DFT results

F⁻ formation from gaseous GaF(OH) by electron-induced ion-pair dissociation, leaving Ga(OH)⁺ / CCSD(T)//ωB97X-D3(BJ) (remark: not checked against measurements) / thermochemical onset at 0 K 9.51 eV